Simulation summary

With HSE06-D3(BJ)//r2SCAN+rVV10 with a ωB97M-V cluster correction, we obtain for the reaction BCl3(g) + H* → BCl2* + HCl(g) (exchange with a surface group; the two bonds swap partners) at a surface Si atom on H-covered Si(111) (1.15 nm² cell) (remark: not checked against measurements) a reaction barrier with respect to the adsorbed initial state of 1.86 eV, a transition-state energy relative to the separated reactants of 1.55 eV, a reverse energy barrier from the product state before desorption of 1.16 eV and an overall kinetic barrier (largest E_later − E_earlier over all pairs of states, counting desorption) of 1.86 eV.
With HSE06-D3(BJ)//r2SCAN+rVV10, we obtain for the etch step (*Si)SiH3 + *Ge-H → *Si + *Ge + SiH4(g) (SiH4 leaving, with a neighbour's H; once the site has reacted with 2 H2) on Si0.5Ge0.5(100)-(2×1), with one H on each dimer atom (at the Si that starts bonded to H at 1.48, H at 1.48, H at 1.49 and Si at 2.35 Å, whose 2.35 Å bond breaks, 1.22 nm² cell) (remark: r2SCAN+rVV10 missed its lab check on barriers; one random arrangement of the alloy) an activation energy E_a of 1.74 eV.
Calculations on the reaction O-H* + SiH2(NEt2)2 → O-SiH2(NEt2)* + HNEt2 (first ligand exchange) on amorphous SiO2 with a surface OH concentration of 4.1 per nm² (cell cross-section 1.45 nm² parallel to the surface) with rev-vdW-DF2//r2SCAN+rVV10 (remark: r2SCAN+rVV10 missed its lab check on barriers; a higher saddle may lie on the way; one patch of a glass that a learned potential made) yield an energy barrier measured from the adsorbed state of 0.19 eV, a transition-state energy relative to the separated reactants of -0.93 eV and an overall kinetic barrier for reaction and desorption (largest cumulative climb between any state and a later one) of 0.19 eV.
With rev-vdW-DF2//r2SCAN+rVV10, we obtain for the etch step (*N)2(*NH)GeF + HCl(g) → (*N)2GeClF···*NH2 (HCl adding across the Ge-N back bond (to *NH); Ge in place of the reacting Si atom) on β-Si3N4(0001) with 6.0 NH2 and 6.0 NH per nm² (1.50 nm² cell) (remark: r2SCAN+rVV10 missed its lab check on barriers; a higher saddle may lie on the way; a proton is already shared or passed in the adsorbed state) an activation energy E_a with respect to the adsorbed reactant state of 1.20 eV.
With r2SCAN+rVV10, we obtain for the etch step HBr(g) → Br (held as an anion, near the surface but with no covalent bond to it) + H (on 1 OH) (HBr splitting its H-Br bond, starting over Al and O) on amorphous Al2O3 (7.2 OH/nm²) (simulation cell with a 1.11 nm² cross-section parallel to the surface) (remark: not checked against measurements; no saddle was found; one patch of a glass that a learned potential made; the barrier from the intact adsorbed state is unknown; the surface is metastable, as it has a lower form) an activation barrier relative to the initial state of 0.00 eV.
With rev-vdW-DF2//r2SCAN+rVV10, we obtain for the reaction NMe2* → MeN=CH2* + H* (ligand's decomposition on a metal; following HNMe2 → NMe2* + H) on clean Ru(0001) (cell cross-section 1.01 nm² parallel to the surface) an energy barrier of 0.41 eV and a backward reaction barrier of 0.73 eV.
Calculations on the reaction CH3O3S* + H2O → MeSO3H + OH* at a full inhibitor layer of methanesulfonic acid (bound by MeSO3H + OH* → CH3SO3* + H2O; 4.2 per nm²) on amorphous HfO2 with 6.7 OH per nm² (1.19 nm² cell) with r2SCAN+rVV10 (remark: this method missed its lab check on layers' densities and losses; a higher saddle may lie on the way; one patch of a glass that a learned potential made) yield a reaction barrier from the adsorbed state of 2.56 eV and a transition-state energy relative to the separated reactants of 1.55 eV.